{"formula": "V3SeBr7", "sg": "Cm, No. 8", "xc": "r²SCAN+U+rVV10", "depth of the other spin channel's band edge below the valence band maximum [eV]": 0.48, "width of the fully spin-polarized energy window above the CBM [eV]": 1.12}
{"formula": "silver gallium chromium selenide AgGaCr4Se8", "sg": "F-43m, No. 216", "xc": "r2SCAN", "depth of the other spin channel's band edge below the valence band maximum [eV]": 0.01, "width of the fully spin-polarized energy window above the CBM [eV]": 0.70}
{"formula": "CoV2O6", "sg": "C2/c", "xc": "r²SCAN+U", "depth of the other spin channel's band edge below the valence band maximum [eV]": 0.34, "width of the fully spin-polarized energy window above the CBM [eV]": 0.03}
{"formula": "olivine-type NaEuGeO4", "xc": "r2SCAN", "depth of the other spin channel's band edge below the valence band maximum [eV]": 0.70, "width of the fully spin-polarized energy window above the CBM [eV]": 3.21}
{"formula": "EuCl2F", "sg": "C2/c, No. 15", "xc": "r2SCAN", "depth of the other spin channel's band edge below the valence band maximum [eV]": 0.15, "width of the fully spin-polarized energy window above the CBM [eV]": 4.09}
{"formula": "CuFeCr4Se8", "sg": "F-43m", "xc": "r2SCAN", "depth of the other spin channel's band edge below the valence band maximum [eV]": 0.45, "width of the fully spin-polarized energy window above the CBM [eV]": 0.78}
{"formula": "steedeite (NaMn2H2Si3BO11)", "xc": "r²SCAN+U", "depth of the other spin channel's band edge below the valence band maximum [eV]": 1.79, "width of the fully spin-polarized energy window above the CBM [eV]": 0.35}
{"formula": "potassium neptunium oxide KNp6O18", "sg": "P1, No. 1", "xc": "r²SCAN+U", "depth of the other spin channel's band edge below the valence band maximum [eV]": 0.65, "width of the fully spin-polarized energy window above the CBM [eV]": 0.12}
{"formula": "Eu(SO4)(OH)", "sg": "P21/c, No. 14", "xc": "r2SCAN", "depth of the other spin channel's band edge below the valence band maximum [eV]": 0.14, "width of the fully spin-polarized energy window above the CBM [eV]": 3.89}
{"formula": "RbK2GdF6", "sg": "C2/m", "xc": "r2SCAN", "depth of the other spin channel's band edge below the valence band maximum [eV]": 0.78, "width of the fully spin-polarized energy window above the CBM [eV]": 0.07}
{"formula": "lithium neptunium plutonium nitride Li2NpPuN4", "sg": "I-4m2, No. 119", "xc": "r2SCAN", "depth of the other spin channel's band edge below the valence band maximum [eV]": 0.81, "width of the fully spin-polarized energy window above the CBM [eV]": 0.92}
{"formula": "RbCoTeO6", "sg": "P312, No. 149", "xc": "r²SCAN+U", "depth of the other spin channel's band edge below the valence band maximum [eV]": 0.36, "width of the fully spin-polarized energy window above the CBM [eV]": 0.39}
{"formula": "cesium rubidium nickel fluoride Cs3Rb3NiF8", "sg": "R-3m, No. 166", "xc": "r²SCAN+U", "depth of the other spin channel's band edge below the valence band maximum [eV]": 0.22, "width of the fully spin-polarized energy window above the CBM [eV]": 0.03}
{"formula": "SrCr(PO4)2", "sg": "P-1, No. 2", "xc": "r²SCAN+U", "depth of the other spin channel's band edge below the valence band maximum [eV]": 0.18, "width of the fully spin-polarized energy window above the CBM [eV]": 1.91}
{"formula": "strontium scandium vanadium oxide Sr4ScV3O12", "sg": "I4/mmm, No. 139", "xc": "r²SCAN+U", "depth of the other spin channel's band edge below the valence band maximum [eV]": 1.14, "width of the fully spin-polarized energy window above the CBM [eV]": 0.40}
{"formula": "CaCoTeO6", "sg": "C2", "xc": "r²SCAN+U", "depth of the other spin channel's band edge below the valence band maximum [eV]": 0.16, "width of the fully spin-polarized energy window above the CBM [eV]": 0.25}
{"formula": "cesium cerium sulfide CsCeS2", "sg": "R-3m, No. 166", "xc": "r²SCAN+rVV10", "depth of the other spin channel's band edge below the valence band maximum [eV]": 2.07, "width of the fully spin-polarized energy window above the CBM [eV]": 0.12}
{"formula": "Tl2U3NpO12", "sg": "R-3m", "xc": "r²SCAN+U", "depth of the other spin channel's band edge below the valence band maximum [eV]": 0.96, "width of the fully spin-polarized energy window above the CBM [eV]": 0.01}
{"formula": "magnesium iron niobium oxide MgFe2NbO6", "sg": "P1, No. 1", "xc": "r²SCAN+U", "depth of the other spin channel's band edge below the valence band maximum [eV]": 1.03, "width of the fully spin-polarized energy window above the CBM [eV]": 0.84}
{"formula": "RbNiIrCl6", "sg": "P312", "xc": "r²SCAN+U+rVV10", "depth of the other spin channel's band edge below the valence band maximum [eV]": 0.01, "width of the fully spin-polarized energy window above the CBM [eV]": 0.24}
{"formula": "potassium sodium vanadium chloride K3Na3VCl8", "sg": "R-3m, No. 166", "xc": "r²SCAN+U+rVV10", "depth of the other spin channel's band edge below the valence band maximum [eV]": 2.42, "width of the fully spin-polarized energy window above the CBM [eV]": 0.26}
{"formula": "chromium protactinium sulfide CrPaS4", "sg": "C2/c, No. 15", "xc": "r2SCAN", "depth of the other spin channel's band edge below the valence band maximum [eV]": 0.33, "width of the fully spin-polarized energy window above the CBM [eV]": 0.14}
{"formula": "LiMn2O2(PO4)2", "sg": "P1, No. 1", "xc": "r²SCAN+U", "depth of the other spin channel's band edge below the valence band maximum [eV]": 0.19, "width of the fully spin-polarized energy window above the CBM [eV]": 1.62}
{"formula": "nickel vanadium oxide NiVO4", "sg": "Cm, No. 8", "xc": "r²SCAN+U", "depth of the other spin channel's band edge below the valence band maximum [eV]": 0.08, "width of the fully spin-polarized energy window above the CBM [eV]": 1.14}